Computed values

Compound  Symmetry  Theory  Result
cubic BeB7P8  F-43m  r2SCAN  density 2.87 g/cm³; energy above competing phases 82 meV/atom; cohesive energy 5.03 eV/atom; states at Fermi level 0.16 per eV per atom
hexagonal Mg2Nb3AlB12  P6/mmm  r2SCAN  density 4.84 g/cm³; energy above competing phases 31 meV/atom; cohesive energy 6.07 eV/atom; states at Fermi level 0.26 per eV per atom
trigonal KPrSnSe3  P3m1  r2SCAN+rVV10  density 4.92 g/cm³; energy above competing phases 41 meV/atom
trigonal BaTlBi  P3m1  r2SCAN+rVV10  density 8.14 g/cm³; energy above competing phases -14 meV/atom; cohesive energy 3.13 eV/atom
orthorhombic VWFeCoSi2  Pmc21  PBEsol  density 9.35 g/cm³; energy above competing phases 36 meV/atom; states at Fermi level 0.37 per eV per atom
orthorhombic LiNiAsO4  Imma  r2SCAN+U  density 5.03 g/cm³; energy above competing phases 2 meV/atom
tetragonal Li5Sc4NbRh4HgSn5  I-4  r2SCAN  density 7.42 g/cm³; energy above competing phases -10 meV/atom; cohesive energy 4.16 eV/atom
rhombohedral Bi6CdTe4  R-3m  r2SCAN+rVV10  density 8.41 g/cm³; energy above competing phases 22 meV/atom; cohesive energy 2.62 eV/atom; states at Fermi level 0.10 per eV per atom
tetragonal CuNi6O12  I41/amd  r2SCAN  density 5.30 g/cm³; energy above competing phases 18 meV/atom; cohesive energy 4.39 eV/atom; states at Fermi level 0.10 per eV per atom
trigonal Al2ZrTi2Si2O13  P312  r2SCAN  density 3.71 g/cm³; cohesive energy 6.67 eV/atom
cubic Zr2GeN4  Fd-3m  r2SCAN  density 5.93 g/cm³; energy above competing phases 175 meV/atom; cohesive energy 6.00 eV/atom; states at Fermi level 0.12 per eV per atom
Nb4O3N  Pm-3m  r2SCAN  density 8.14 g/cm³; energy above competing phases 678 meV/atom; cohesive energy 6.21 eV/atom; states at Fermi level 0.38 per eV per atom